compound & space group & case & method & result \\
\hline
ScMn2Ga5 & I4/mmm & spins ferromagnetic & r2SCAN meta-GGA & magnetic moment 0.7 μ_B/atom \\
LiCaCl3 & Cmc21 & - & rev-vdW-DF2 & average electron effective mass 0.56 m_0 \\
InGa2AlAs4 & I-4 & - & MACE-MPA-0 (machine-learned potential) & formation energy from the elements -0.3 eV/atom \\
LaFeSi & P4/nmm & +1.5% biaxial strain in the (100) plane & r2SCAN+SOC & density of states within about 0.2 eV of the Fermi energy 0.924 states/eV per atom; energy relative to the unstrained structure 3.284 meV atom⁻¹; average of the two in-plane principal stresses (tension taken as positive) 1.630 GPa \\
BaSn2 & P6/mmm & - & rev-vdW-DF2 & formation energy from the elements -0.6 eV/atom \\
Y4GeBiSe2 & Imma & - & WC & density of states within about 0.4 eV of the Fermi energy 0.288 states/eV per atom \\
K2NaUF6 & Fm-3m & - & SevenNet-0 (machine-learned potential) & volume 19 Å³ per atom \\
MgHg2Zn3Te6 & Pmm2 & at 1 GPa & HSE06 hybrid DFT & average electron effective mass 0.10 m_0 \\